DFT results

| compound | space group | theory | result |
|---|---|---|---|
| tetragonal Rh2CoNb | P4/mmm | r2SCAN | electrons per atom (filled shells, Nb 4d) 4.1; band centre from the Fermi level (filled shells, Nb 4d) -3.35 eV; electrons per atom (filled shells, Co 3d) 7.7; band centre from the Fermi level (filled shells, Co 3d) -2.37 eV; electrons per atom (filled shells, Rh 4d) 8.3; band centre from the Fermi level (filled shells, Rh 4d) -3.16 eV |
| SrNiPdP2 | I-4m2 | r2SCAN | mean interband ε2 from 800 to 2500 nm 16 |
| Li4MgReO6 | C2 | r2SCAN shifted to the HSE06 gap | refractive index at 589 nm (along b) 0.20; refractive index at 589 nm (along a) 0.80; refractive index at 589 nm (perpendicular to the ab plane) 2.18 |
| monoclinic PdPbNaO4 | C2/c | HSE06 | calculated band gap 1.68 eV |
| TiMnGa | P63/mmc | r2SCAN | log moment slope with log volume 1.02; hydrostatic bulk modulus 106 GPa |
| monoclinic ordered PbZr0.625Ti0.375O3 | Pm | r2SCAN shifted to the HSE06 gap | onset of direct absorption at 1 per μm 3.94 eV; calculated onset above band gap 0.32 eV; onset of direct absorption at 10 per μm 4.42 eV; direct absorption at 589 nm 0.00 per μm; efficiency of an ideal solar cell 0.5 μm thick by direct absorption 0.1 % |
| YO(NO3) | Pcca | r2SCAN+rVV10 | elastic constant (C44) 28.3 GPa; elastic constant (C55) 52.3 GPa; elastic constant (C66) 43.8 GPa |
| orthorhombic Au2Ag6Sb | Immm | r2SCAN | states at the Fermi level per eV per atom of its element (Ag 4d) 0.044; states at the Fermi level per eV per atom of its element (Au 5d) 0.069; states at the Fermi level per eV per atom of its element (Sb 5s) 0.055; states at the Fermi level per eV per atom of its element (Sb 5p) 0.40 |
| tetragonal GaIn4Mg3Ba2 | P-4m2 | r2SCAN | states at the Fermi level 0.37 per eV per atom |
| TiRh2Cu | Pmmn | r2SCAN | colour CIELAB (L*) 81; colour CIELAB (a*) -5; colour CIELAB (b*) -3; colour CIELAB (C*) 6 |
| monoclinic Pd2LaCa2 | P21/m | r2SCAN | field gradient Vzz (La) 13.0 ×10²¹ V/m²; field gradient's asymmetry (La) 0.23; quadrupole coupling size (La) 64.6 MHz; highest NQR line (La) 13.8 MHz |
| InGaSn2S5 | Cmc21 | r2SCAN+rVV10 | hole mass (along c) 0.41 m_e; hole mass (along a) 0.80 m_e; hole mass (along b) 1.0 m_e |